DFT results

trigonal Ga$_{4}$Se$_{3}$S (P3m1) by PBE+D3(BJ) => unit cell dimension a 3.725 Å, lattice constant c 15.80 Å, D$_{calc}$ 4.789 g/cm³, mean nearest-neighbor separation 2.436 Å
tetragonal ZrMoO$_{5}$ (zirconium molybdenum oxide) (I4mm) by HSE06@PBE => calculated smallest direct gap 2.662 eV
MgP$_{2}$SnS$_{6}$, nanosheet by PBE => electron affinity χ 3.89 eV
AlVC2 (P3m1), +2% biaxial strain in the (0001) plane by PW91 => density of states N(E) averaged over approximately E$_{F}$ ± 0.2 eV 0.238 states/eV per atom